| formula | symmetry | method | remark | ionisation energy by G0W0 [eV] | electron affinity by G0W0 [eV] |
|---|---|---|---|---|---|
| (011)-oriented LaGaTe<sub>2</sub> surface | P2<sub>1</sub>/m | G0W0@r²SCAN, with the vacuum from r²SCAN | about 1.2 eV more on a face of like energy | 5.00 | 3.28 |